First-principles data

Crystal & Space group & Case & Functional & Remark & Result \\
\hline
Cl on S's site beside a vacancy of S across the layer in free-standing monolayer 2H-WS₂ & - & - & rev-vdW-DF2 & not checked against measurements & binding energy of the complex for neutral defects (positive = bound) 0.58 eV \\
Pt substitution at Mo paired with a neighbouring H adatom, free-standing 2D 2H-MoS₂ & - & - & r2SCAN+rVV10 & not checked against measurements & binding energy of the complex for neutral defects (positive = bound) 2.19 eV \\
Cl on Se's site beside Cl on Se's site in the same plane in free-standing monolayer 2H-WSe2 & - & - & rev-vdW-DF2 & not checked against measurements & binding energy of the complex for neutral defects (positive = bound) 0.54 eV \\
NiSi2 & Fm-3m & Ni-Si divacancy & r2SCAN & not checked against measurements; which defect holds an off-stoichiometry is unsure & binding energy of the complex for 2 × Si vacancy and Si on Ni's site (positive = bound) 0.77 eV \\